Formula  Symmetry  System  lab value  Functional  Result
lithium yttrium fluoride  I4₁/amd, tetragonal  -  LiYF4 (scheelite, I41/a): band gap 10.0 eV  r2SCAN  theoretical band gap 8.69 eV
PtAg3  Pm-3m  element: Pt  -  r2SCAN  average Pt 4f7/2 screening shift 0.65 eV
RbSi₂  P3̄m1, trigonal  -  -  rev-vdW-DF2  total magnetic moment per atom 0.00 μ_B/atom
Zr3B4Se  P-6m2  (0001) surface  -  r2SCAN  work function 5.13 eV
HfTi₂Nb₄Mo  R3̄m, rhombohedral  -  -  PBEsol  mean atomic volume 17.3 Å3/atom
CaLaMg₂Au₃Te₂  P4/nmm, tetragonal  -  -  r2SCAN  shear modulus G 19 GPa; E-modulus 52 GPa
Hf₂CPo  P6₃/mmc, hexagonal  -  -  r2SCAN  shear modulus G 87 GPa; E-modulus 215 GPa
calcite-type indium orthoborate  R3̄c, rhombohedral  -  -  r2SCAN  calculated density 5.49 g/cc; cohesive energy 5.71 eV/atom
CsCuO  Pnma, orthorhombic  temperature: 300  -  r2SCAN+U  maximum directional κL at 300 K from the r2SCAN+U phonon Boltzmann transport equation 2.22 W/m-K; directionally averaged isotopically pure lattice thermal conductivity κ_lat at 300 K from the Boltzmann transport equation with r²SCAN+U 1.36 W/m-K; 4-phonon to total scattering rate ratio τ_4ph⁻¹/τ_tot⁻¹ for heat-carrying modes (phonon BTE, r2SCAN+U, 300 K) 15.7 %; Λ50 (r2SCAN+U phonon BTE, 300 K) 7.6 nm; r2SCAN+U phonon thermal conductivity in the a direction at 300 K from Boltzmann transport theory 0.91 W/m-K; κ_lat,b (300 K, BTE, r²SCAN+U) 2.22 W/m-K
LuB₃O₆  Cc, monoclinic  -  -  r2SCAN  mean atomic volume 10.4 Å3/atom
PbSnGeTe₃  Cm, monoclinic  -  -  r2SCAN  incompressibility 29 GPa
FeNi2Pt  P42/mmc  -  -  r2SCAN  mean atomic volume 12.2 Å3/atom